Calculated properties

Formula, Space group, Theory, Remark, Mixing enthalpy with respect to I4/mmm W3S2 and I4/mmm W3Se2 [meV atom⁻¹]
ordered W3Se0.5S1.5, No. 38, OFR2, doubtful: it includes the strain energy of another functional's geometry, 5.312